DFT results

Formula	Space group	Case	Method	Remark	Result
GaPdBr6	P-1, triclinic	-	PET-MAD-S 1.6 (machine-learned potential)	doubtful	lowest zone-centre optic mode frequency (negative when imaginary) 45.06 1/cm
Al2ZnTa	I-4m2, tetragonal	-	HSE12s	-	lowest zone-centre optic mode frequency (negative when imaginary) 139.5 1/cm
antiperovskite SnBa3O	Pm-3m, cubic	+1.5% [001] uniaxial strain	WC	-	lowest zone-centre optic mode frequency (negative when imaginary) 42.87 1/cm
V3Ta4	R-3	-	PET-OMAD-S (machine-learned potential)	-	lowest zone-centre optic mode frequency (negative when imaginary) 78.50 1/cm
Ga3AlPSb3	Pmm2	-	PET-MAD-S 1.6 (machine-learned potential)	-	lowest zone-centre optic mode frequency (negative when imaginary) 56.18 1/cm
hexagonal close-packed lutecium	-	+1.5% [11-20] uniaxial strain	HSE06	-	lowest zone-centre optic mode frequency (negative when imaginary) 65.09 1/cm
Ta3Cr2Mo4	P-3m1	-	MACE-MPA-0 (machine-learned potential)	-	lowest zone-centre optic mode frequency (negative when imaginary) 100.4 1/cm
Hf5C4N	R-3m, rhombohedral	-	SevenNet-0 (machine-learned potential)	-	lowest zone-centre optic mode frequency (negative when imaginary) 67.15 1/cm
IrSr6O	P-31m, trigonal	-	HSE06	-	lowest zone-centre optic mode frequency (negative when imaginary) 37.62 1/cm
Ti2FeSi2	C2/m, monoclinic	-	PET-OMat-S (machine-learned potential)	-	lowest zone-centre optic mode frequency (negative when imaginary) 142.2 1/cm
PbBi2S4	Cmcm	-	PET-MAD-S 1.6 (machine-learned potential)	-	lowest zone-centre optic mode frequency (negative when imaginary) -57.20 1/cm
TaCaNO2	P4mm, tetragonal	-	PBEsol	-	lowest zone-centre optic mode frequency (negative when imaginary) 117.5 1/cm; orientationally averaged electronic relative permittivity εr,∞ 5.415; direction-averaged n(0) 2.327